DFT results

With r²SCAN on HSE06 geometries, we obtain for the Cl-Zr pair (Cl_O–Zr_Al) in α-alumina (charge 0, spin 1, about C1 symmetry, nucleus: O with 3 Al at 1.82 to 1.95 Å and 1 Zr at 2.31 Å, 2.31 Å from the atom with the most spin) (remark: the ground state is unsure; the sign means little, as η is near 1) a ¹⁷O quadrupolar coupling constant CQ of 2.64 MHz.